Si(100)-(2×1) surface made up of H–Si–Si–NH2 dimers with all NH2 groups on one side of the row, gain peak (mostly the antisymmetric N-H stretch of NH2 bonded to Si) in the infrared difference spectrum (after less before, reacting groups only, field normal to the surface, 20 cm-1 line width) of the step N-H* + MoO2Cl2 → N-MoO2Cl* + HCl, lateral cell size 1.2 nm²
functional: r²SCAN+rVV10
remark: the product may have lower forms
harmonic wavenumber: 3543 cm-1

(101)-oriented alpha-cristobalite SiO2 with 4.9 Q3 Si-OH surface sites per nm², band of the Si-O stretch of OH bonded to Si (mixed with the motion of the slab's own bonds; the lower in wavenumber of 2 such; one mode per cell) at the reacting site after the step O-H* + Hf(MeCp)2Me(OMe) → O-Hf(MeCp)2(OMe)* + CH4, lateral cell size 1.6 nm²
functional: r²SCAN+rVV10
remark: such values missed their lab check in r2SCAN+rVV10; the product may have lower forms
harmonic wavenumber: 941 cm-1
harmonic wavenumber with D in place of H: 938 cm-1